compound & space group & case & theory & surface energy σ [J m⁻²] \\
\hline
Ru₄Sc₃Ta & I4/mmm & (104) facet & r²SCAN & 2.5 \\
BaTl₈ & I4/mmm & (001) facet & r2SCAN+rVV10 & 0.5 \\